DFT results

GGA-PBEsol gives La2Cu4Zn2GaSn in #21 a formation energy of -0.33 eV per atom.

EAM (force field) predicts that ZrPd3Au2 in #65 ((001)-plane biaxial strain: -2%) has an energy relative to the unstrained cell of 2.658 meV/atom and a mean in-plane stress, positive in tension of -1.430 GPa.

HSE predicts that La2Rh4NiPdB2 in #139 (uniaxial [001] strain of +1.5%) has a calculated band gap of 0.00 eV.

SevenNet-l3i5 (machine-learned potential) predicts that SrCo2Ge2 in #139 has a lowest optical phonon at the zone centre (negative if imaginary) of 119.0 cm⁻¹.

evGW0@r²SCAN gives Li5GaO4 (pentalithium gallate) in #10 a calculated band gap of 6.91 eV.

PET-OMat-S (machine-learned potential) predicts that Cu2HgSnS4 in I-42m has a volume of 21.9 Å³ per atom.

r²SCAN gives ZnCdSn2P2As2 in #5 (uniaxial [001] strain of +2%) a longest distance from Sn to its first shell of neighbours of 2.616 Å and a mean transverse strain of -0.670 %.

GW (G0W0@r²SCAN) predicts that Al2CS in #115 (at 4.5 GPa) has a calculated band gap of 1.43 eV.

r²SCAN gives Y2ScGaN in #123 a density of states within about 0.2 eV of the Fermi level of 0.440 states/eV per atom, a Drude plasma energy (mean over directions) of 3.113 eV, a Drude plasma energy (in the basal plane) of 3.136 eV, a Drude plasma energy (along c) of 3.068 eV, a resistivity times mean free path, ρλ (mean over directions) of 20.99 10⁻¹⁶ Ω m² and a resistivity times mean free path, ρλ (in the basal plane) of 20.87 10⁻¹⁶ Ω m².

r²SCAN predicts that Re3Ru5 in P-6m2 has a formation energy of -0.06 eV per atom.

GGA-PBEsol gives LaZrCo2Si2 in #164 (remark: without LO-TO splitting) a highest zone-center phonon of 325 cm⁻¹.

SCAN+rVV10 gives Ni3Ga2Al in #164 a density of states within about 0.2 eV of the Fermi level of 0.413 states/eV per atom.

optB86b-vdW gives Ta2AlCo5 in C222 a density of states within about 0.2 eV of the Fermi level of 0.955 states/eV per atom, a spin polarisation near the Fermi level of -25.57 % and a largest spin moment on one atom of 0.882 μB.

EAM (force field) predicts that TaW2Mo in #71 (at 8 GPa) has a volume of 15.8 Å³ per atom.

HSE gives PtPd2In in #123 an elastic constant C13 of 152.8 GPa, an elastic constant C33 of 214.9 GPa, an elastic constant C44 of 80.26 GPa, a Poisson's ratio (Hill average) of 0.365, a longitudinal speed of sound in a polycrystal of 4.232 km/s and a transverse speed of sound in a polycrystal of 1.951 km/s.

vdW-DF2 gives Al3NP2 in #44 (at 10 GPa) a volume of 16.0 Å³ per atom.

rVV10 gives VNIBr3 in #2 (remark: doubtful) a hole mass (harmonic mean over directions) of 1.537 m_e.

HSE gives V3In in #223 a lowest optical phonon at the zone centre (negative if imaginary) of 61.48 cm⁻¹.

HSE gives MgAl2Se4 in #121 a calculated band gap of 3.09 eV.

DD-PBE0 gives Ba2AlTaO6 (barium aluminum tantalate) in #225 (at 15 GPa) a calculated band gap of 5.60 eV.

r²SCAN predicts that In2Al2N3As in #6 ((001)-plane biaxial strain: -3%) has a density of states within about 0.2 eV of the Fermi level of 0.117 states/eV per atom, an energy relative to the unstrained cell of 20.71 meV/atom and a mean in-plane stress, positive in tension of -7.351 GPa.

HSEsol predicts that Cs2SrMnI4Br2 in I4/mmm has a magnetic moment of 0.50 μB per atom.

revTPSS gives Cd4SnSb in #123 a formation energy of 0.13 eV per atom.

r²SCAN gives RbNaAg2Se2 in P-3m1 an electron effective mass of 0.08 electron masses.